Calculated properties

crystal & theory & remark & result \\
\hline
cubic dirhodium phosphide (100) covered by cubic diiridium phosphide (100), coincidence cell 3 & r2SCAN+rVV10 & - & work of separation 5.62 J/m²; shortest distance across 2.68 Å; contact potential 0.634 eV \\
cubic gallium arsenide (110) covered by rhombohedral cesium oxide (0001), coincidence cell 3 & r2SCAN+rVV10 & - & work of separation 0.322 J/m²; shortest distance across 3.61 Å; interface dipole -2.25 eV \\
hexagonal Ti2AlC (0001) covered by cubic platinum (111), coincidence cell 2 & r2SCAN+rVV10 & - & work of separation 6.36 J/m²; shortest distance across 2.44 Å; contact potential 1.06 eV \\
cubic Co2FeAl (110) covered by orthorhombic zirconium digermanide (010) & r2SCAN+rVV10 & - & work of separation 3.39 J/m²; shortest distance across 2.37 Å; contact potential 0.322 eV \\
hexagonal tungsten diselenide (0001) covered by hexagonal molybdenum disulfide (0001), coincidence cell 2 & r2SCAN+rVV10 & - & work of separation 0.311 J/m²; shortest distance across 3.42 Å; interface dipole 0.171 eV \\
orthorhombic barium metasilicate (001) covered by tetragonal platinum manganese (101) & r2SCAN+rVV10 & this method failed a lab check: work of separation & work of separation 1.06 J/m² \\
cubic aluminum (111) covered by hexagonal Ti2AlN (0001) & r2SCAN+rVV10 & - & work of separation 3.95 J/m²; shortest distance across 2.59 Å; contact potential 0.751 eV \\
silicon carbide (110) [F-43m] covered by cubic zinc gallate (110) & r2SCAN+rVV10 & - & work of separation 2.36 J/m²; shortest distance across 1.65 Å; interface dipole 0.198 eV \\
cubic germanium (100) covered by cubic silver chloride (100), coincidence cell 4 & r2SCAN+rVV10 & - & work of separation 0.915 J/m²; shortest distance across 2.31 Å; interface dipole 0.466 eV \\
tetragonal zinc indium telluride (100) covered by orthorhombic FeAl3Si2 (001) & r2SCAN+rVV10 & this method failed a lab check: work of separation & work of separation 1.21 J/m² \\
AgMg (110) deposited on C-terminated tungsten carbide-type tungsten carbide (0001) & r2SCAN+rVV10 & - & work of separation 3.83 J/m²; work of adhesion (at most twice the metal's surface energy) 2.18 J/m²; contact angle 0 degrees; spacing 1.59 Å \\
Pnnm PtGe2(101) on I4/mmm TaNi2(112) & r2SCAN+rVV10 & - & work of separation 4.10 J/m²; shortest distance across 2.27 Å; contact potential 0.0446 eV \\
cubic aluminum phosphide (110) covered by rhombohedral thallium bismuth telluride (10-14) & r2SCAN+rVV10 & - & work of separation 0.534 J/m²; shortest distance across 2.47 Å; interface dipole -0.756 eV \\
tetragonal hafnium germanate (103) covered by trigonal silicon nitride (10-10) & r2SCAN+rVV10 & - & work of separation 2.79 J/m²; shortest distance across 1.59 Å; interface dipole 0.581 eV \\
hexagonal NbAu2 (11-20) covered by orthorhombic Y3Ge4 (001) & r2SCAN+rVV10 & - & work of separation 2.72 J/m²; shortest distance across 2.59 Å; contact potential -2.19 eV \\
orthorhombic nickel monosilicide (111) covered by cubic thorium mononitride (111), coincidence cell 4 & r2SCAN+rVV10 & - & work of separation 3.79 J/m²; shortest distance across 2.60 Å; contact potential -0.821 eV \\
trigonal CaMg2As2 (10-11) covered by orthorhombic iron carbide (110) & r2SCAN+rVV10 & this method failed a lab check: work of separation & work of separation 1.50 J/m² \\
hexagonal niobium diselenide (0001) covered by cubic PtAl (111) & r2SCAN+rVV10 & - & work of separation 1.49 J/m²; shortest distance across 2.57 Å; contact potential -1.03 eV \\
tetragonal thorium tetrachloride (001) covered by cubic iron(II,III) oxide (100) & r2SCAN+rVV10 & this method failed a lab check: work of separation & work of separation 0.762 J/m² \\
rhombohedral barium titanate (11-20) covered by tetragonal InGaSb2 (100) [zincblende (110)], coincidence cell 2 & r2SCAN+rVV10 & - & work of separation 0.606 J/m²; shortest distance across 1.87 Å; interface dipole 0.689 eV \\
F-43m BN(110) on Fm-3m Na2S(110) & r2SCAN+rVV10 & - & work of separation 0.744 J/m²; shortest distance across 2.08 Å; interface dipole 2.18 eV \\
hexagonal YCu5 (0001) covered by cubic aluminum (111) & r2SCAN+rVV10 & - & work of separation 3.43 J/m²; shortest distance across 2.50 Å; contact potential -0.438 eV \\
gallium (010) deposited on rhombohedral perovskite-type lanthanum aluminate (11−20) & r2SCAN+rVV10 & this method failed a lab check: a work of adhesion's change between two substrates & work of separation 1.15 J/m²; work of adhesion (at most twice the metal's surface energy) 1.15 J/m²; contact angle 97.4 degrees \\
cubic tantalum nitride (100) covered by trigonal Ni2In3 (01-11) & r2SCAN+rVV10 & - & work of separation 1.71 J/m²; shortest distance across 2.01 Å; contact potential 1.18 eV \\